Calculated properties

Within DFT (r2SCAN), orthorhombic IrMg₆Pd₅ (space group Cmmm, no. 65) is found to have an E_f of -0.67 eV/atom.
Within r2SCAN+rVV10, C16H7CuN9 (space group P-1) is found to have a mean Bader effective charge Q_B of Cu of 1.22 e, a mean Bader effective charge Q_B of C of 0.59 e, a mean Bader effective charge Q_B of N of -1.33 e and a mean Bader effective charge Q_B of H of 0.18 e.
Within DFT (r2SCAN), orthorhombic NiSn₆Tm₂ (space group Cmmm, no. 65) is found to have an elastic stiffness constant C44 of 39.2 GPa, an elastic stiffness constant C55 of 59.6 GPa and an elastic stiffness constant C66 of 44.6 GPa.
Within r2SCAN+rVV10 shifted to the HSE06 gap, monoclinic Ba₃Ge₄P₆ (space group P2₁/m, no. 11) is found to have a theoretical optical absorption onset relative to E_g of 0.75 eV, a direct absorption onset at α = 10 μm⁻¹ of 2.54 eV, an α at 589 nm (direct transitions only) of 4.4 per μm and a limiting efficiency of a 0.5-micrometre-thick solar cell based on the direct absorption spectrum of 14.6 %.
Within r2SCAN+rVV10, monoclinic Cl₆Cs₃Rb₂Tl (space group C2/m, no. 12) is found to have a bulk modulus B_0 of 18 GPa.
Within r2SCAN+rVV10, rhombohedral Ag₃Cl₈Np (space group R3̄m, no. 166) is found to have a theoretical E_g (with SOC) of 0.00 eV.
CoSnAs (space group P21/c) was studied in DFT (r2SCAN), where its orbital-resolved DOS at E_F for Co 3d (eV⁻¹ per Co atom) equals 0.58, its orbital-resolved DOS at E_F for Sn 5s (eV⁻¹ per Sn atom) equals 0.027, its orbital-resolved DOS at E_F for Sn 5p (eV⁻¹ per Sn atom) equals 0.31, its orbital-resolved DOS at E_F for As 4s (eV⁻¹ per As atom) equals 0.032 and its orbital-resolved DOS at E_F for As 4p (eV⁻¹ per As atom) equals 0.33.
Within r2SCAN+U shifted to the HSE06 gap, triclinic CoLi₃O₃ (space group P1̄, no. 2) is found to have a 589 nm refractive index along an indicatrix axis inclined at 41° to a of 1.83, a refractive index at 589 nm for light polarized at 39° to b of 1.99 and a refractive index at 589 nm nearly normal to the ab plane of 2.09.
Within DFT (r2SCAN), orthorhombic B₂Mo₃ (space group Immm, no. 71) is found to have a plasma frequency of 4.79 eV, a root-mean-square Fermi velocity of 4.57 ×10⁵ m/s, a ρ_0 × λ of 10.5 ×10⁻¹⁶ Ω m², a min. plasma freq. of 4.21 eV, a maximum plasma frequency of 5.35 eV and a ρλ along the most favorable axis of 8.41 ×10⁻¹⁶ Ω m².
Within DFT (r2SCAN), orthorhombic C₂Sb₃Y₇ (space group Cmmm, no. 65) is found to have a DOS at the Fermi level of 0.53 per eV per atom.
Within r2SCAN+rVV10, monoclinic K₂Li₂Te₄U (space group C2/m, no. 12) is found to have an E_f of -1.22 eV/atom.
Within r2SCAN+rVV10 shifted to the HSE06 gap, trigonal Br₂Er₂Si (space group P3̄m1, no. 164) (remark: 4f levels left out) is found to have a theoretical optical absorption onset relative to E_g of 0.51 eV, a direct absorption onset at α = 10 μm⁻¹ of 0.81 eV, an α at 589 nm (direct transitions only) of 36 per μm and a limiting efficiency of a 0.5-micrometre-thick solar cell based on the direct absorption spectrum of 2.5 %.
Ce2Ta2O7Cl2 (space group C2/m) was studied in r2SCAN+U, where its net magnetization equals 0.00 μ_B/atom.
Within DFT (r2SCAN), rhombohedral CoGa₄Ir₂ (space group R3̄m, no. 166) is found to have a N(E_F) with SOC of 0.42 per eV per atom.
Within r2SCAN+rVV10 shifted to the HSE06 gap, Mg2Ga2SeS4 (space group P-3m1) is found to have a RI (long-wavelength limit) of 2.37, a high-frequency dielectric constant ε_∞ of 5.60, a refractive index at 589 nm of 2.48, an optical anisotropy Δn in the long-wavelength limit of 0.099, a refractive-index anisotropy at 589 nm of 0.156 and a direct absorption onset at α = 1 μm⁻¹ of 2.65 eV.
tetragonal Ag₄BaLa₃ (space group P4/mmm, no. 123) was studied in DFT (r2SCAN), where its number of electrons in occupied 5p states per Ba atom equals 5.9, its DOS-weighted average of E − E_F over occupied Ba 5p states equals -14.00 eV, its number of electrons in occupied 5d states per La atom equals 2.4, its DOS-weighted average of E − E_F over occupied La 5d states equals -1.64 eV, its number of electrons in occupied 4f states per La atom equals 0.1 and its DOS-weighted average of E − E_F over occupied La 4f states equals -1.48 eV.